With PBEsol, we obtain for a 2D sheet of GaSe (gallium monoselenide) (ε$_{xx}$ = +1.5%, other strain components zero, x ∥ shortest lattice vector) a m$_h$* (harmonic average over directions) of 2.805 m₀, an E(ε) − E(0) of 1.367 meV/atom and a uniaxial stress (tension positive) of 1.084 N/m.
Calculations on Rb2S3 (Cmc21) (+1% biaxial strain in the (100) plane, other dimensions held) with LDA (remark: doubtful: the differences between the cells may be largely numerical noise or rounding) yield a m$_h$* (harmonic average over directions) of 3.164 m₀.
Calculations on rhombohedral ordered AlTe$_{0.5}$Se$_{0.5}$ (R3m, No. 160) with r²SCAN+D3(BJ) yield a m$_h$* (harmonic average over directions) of 0.368 m₀.
Calculations on monoclinic YScGa$_4$N$_6$ (Cm, No. 8) (under biaxial strain of +1.2% in the (001) plane) with rev-vdW-DF2 (remark: doubtful) yield a m$_h$* (harmonic average over directions) of 2.245 m₀.
Calculations on NaSc2NbO6 (P4mm, No. 99) with LDA (remark: doubtful) yield a m$_h$* (harmonic average over directions) of 1.786 m₀.
With PBE, we obtain for rhombohedral KBiO$_2$ (R-3m, No. 166) a m$_h$* (harmonic average over directions) of 2.551 m₀.
Calculations on Ba2ZrTiO6 (Amm2) with PBE (remark: doubtful) yield a m$_h$* (harmonic average over directions) of 1.337 m₀.
Calculations on orthorhombic MgZnSnO$_4$ (Imma, No. 74) with PBEsol (remark: doubtful) yield a m$_h$* (harmonic average over directions) of 1.548 m₀.
Calculations on Al4Te2SeS (P3m1) (-2% uniaxial strain along [1-100]) with PBE+D3(BJ) yield a m$_h$* (harmonic average over directions) of 0.309 m₀, an E(ε) − E(0) of 2.621 meV/atom and an axial stress under uniaxial loading (tensile positive) of -1.564 GPa.
Calculations on cubic ordered Sn$_{0.5}$Si$_{0.5}$O$_2$ (F-43m, No. 216) (fixed GeSiO$_4$ cell) with revPBE (remark: doubtful) yield a m$_h$* (harmonic average over directions) of 2.229 m₀.
With PBEsol, we obtain for tetragonal Pb$_2$HfTiO$_6$ (I4mm, No. 107) (7.5 GPa) a m$_h$* (harmonic average over directions) of 0.457 m₀.
With PBE+D3, we obtain for monoclinic CsLuS$_2$O$_8$ (C2/m, No. 12) (remark: doubtful) a m$_h$* (harmonic average over directions) of 4.805 m₀.
Calculations on trigonal ordered WSe$_{1.5}$Te$_{0.5}$ (P3m1, No. 156) (uniaxial strain ∥ [11-20]: -3%) with rev-vdW-DF2 (remark: doubtful) yield a m$_h$* (harmonic average over directions) of 1.206 m₀.
With vdW-DF2, we obtain for Mg2Zn3O5 (R3m) (at 2 GPa) a m$_h$* (harmonic average over directions) of 0.852 m₀.
Calculations on trigonal WMoSe$_3$Te (P3m1, No. 156) with PBE+D3(BJ) yield a m$_h$* (harmonic average over directions) of 1.427 m₀.
Calculations on monoclinic MgZn$_5$S$_3$Se$_3$ (Pm, No. 6) with PBEsol yield a m$_h$* (harmonic average over directions) of 0.351 m₀.